formula, case, functional, remark, result
"polar orthorhombic Hf0.5Zr0.5O2 (S.G. 29, Pca21), 1.56% O site vacancies, uncompensated", "ε = +2% (biaxial), (111) film, Hf16Zr16O63 SQS supercell, uniform P reversal along the tetragonal-mediated path", DFT-r2SCAN, not checked against measurements, "switching barrier 43.6 meV per formula unit; energy of the reversed state relative to the start, with the dopants left in place -4.6 meV per formula unit; spontaneous polarization (half the charge switched along c) 46.6 μC/cm²"
polar o-Hf0.5Zr0.5O2 with 6.25% of the cations replaced by Lu and 1.56% of the O sites left vacant as compensation, "(001) epitaxial film, biaxial strain of +2%, alloy modelled by one Hf15Zr15Lu2O63 SQS, spatially uniform switching where the spacer layers turn polar and the polar layers turn into spacers", DFT-PBEsol, not checked against measurements, "switching barrier 14.8 meV per formula unit; energy of the reversed state relative to the start, with the dopants left in place 7.5 meV per formula unit; spontaneous polarization (half the charge switched along c) 42.8 μC/cm²"
polar o-HfO2 with 6.25% of the cations replaced by Pr and 1.56% of the O sites left vacant as compensation, "zero stress, single Hf30Pr2O63 SQS, homogeneous polarization switching via the tetragonal phase", HSE06 on r2SCAN+rVV10 geometries, not checked against measurements; the tetragonal structure is distorted, switching barrier 53.7 meV per formula unit
polar orthorhombic (Pca21) Hf0.75Zr0.25O2 with Al on 6.25% of the cation sites and compensating vacancies on 1.56% of the O sites, "stress-free, one quasi-random Hf23Zr7Al2O63 cell, uniform polarization reversal through the tetragonal structure", DFT-PBEsol, not checked against measurements; the tetragonal structure is distorted, "switching barrier 51.3 meV per formula unit; energy of the reversed state relative to the start, with the dopants left in place 33.3 meV per formula unit; spontaneous polarization (half the charge switched along c) 45.0 μC/cm²"
"polar orthorhombic Hf0.25Zr0.75O2 (S.G. 29, Pca21), 3.12% O site vacancies, uncompensated", "σ = 0, Zr24Hf8O62 SQS (one configuration), homogeneous P reversal through Pbcm, O anions traversing the metal planes", r2SCAN+rVV10, not checked against measurements; a harder search found a lower structure, "switching barrier 120.6 meV per formula unit; energy of the reversed state relative to the start, with the dopants left in place 3.5 meV per formula unit"
polar orthorhombic (Pca21) Hf0.5Zr0.5O2 with Se on 1.56% of the anion sites, "stress-free, one quasi-random Hf16Zr16O63Se cell, uniform polarization reversal with the polar and spacer layers swapping roles", DFT-PBEsol, not checked against measurements; another path to the same state is lower, switching barrier 84.8 meV per formula unit
Zr-substituted wurtzite Al0.75Sc0.25N (cation-site fraction 6.25%) with compensating cation vacancies (cation-site fraction 2.08%), "biaxially strained (-2%) (0001) film, single Al32Sc12Zr3N48 SQS, coherent polarization reversal through the layered hexagonal phase", DFT (LDA), not checked against measurements, "switching barrier 277.4 meV per formula unit; energy of the reversed state relative to the start, with the dopants left in place 9.5 meV per formula unit; spontaneous polarization (half the charge switched along c) 114.2 μC/cm²"
cation-codoped polar orthorhombic HfO2 containing Ba (6.25% of cation sites) and Nb (12.5% of cation sites), "σ = 0, Hf26Nb4Ba2O64 SQS (one configuration), homogeneous P reversal through Pbcm, O anions traversing the metal planes", DFT-PBEsol, not checked against measurements, "switching barrier 93.8 meV per formula unit; energy of the reversed state relative to the start, with the dopants left in place 2.3 meV per formula unit; spontaneous polarization (half the charge switched along c) 64.6 μC/cm²"